DFT results

PdRb2F3Cl in No. 38
functional: r²SCAN+SOC
remark: doubtful
hole mass (harmonic mean over directions): 2.594 m_e

Ca4Cd2AsPSb2 in Cm
functional: r²SCAN
hole mass (harmonic mean over directions): 0.468 m_e
median energy of the optical transitions: 3.517 eV
energy of mixing from Ca2CdAsSb and Ca2CdPSb in the Cmc21 structure: 0.966 meV/atom

Ba3Sr2CaO6 in C2
functional: PBEsol
hole mass (harmonic mean over directions): 2.154 m_e
energy of mixing from Sr5CaO6 and Ba5CaO6 in the C2/m structure: 14.45 meV/atom

Tl2SeCl2Br4 in I4/m
functional: PBEsol
remark: doubtful
hole mass (harmonic mean over directions): 0.960 m_e

SbAt3 in R-3, sheet, 3 layers
functional: rVV10
hole mass (harmonic mean over directions): 1.732 m_e

AlIrZrMg in No. 216
functional: vdW-DF-cx
hole mass (harmonic mean over directions): 0.613 m_e

MgCaLiNaBr6 in No. 146
functional: r²SCAN
hole mass (harmonic mean over directions): 1.047 m_e
energy of mixing from Li2CaMgBr6 and Na2CaMgBr6 in the R3 structure: 6.478 meV/atom

VMgI4 in No. 10, isolated sheet, 2 layers thick
functional: rVV10
hole mass (harmonic mean over directions): 2.384 m_e
largest spin moment on one atom: 2.742 μB